Calculated properties

formula	space group	system	theory	work function φ [eV]
Cu6Au3Si	C2/m	(22-3) surface	DFT-r2SCAN	4.96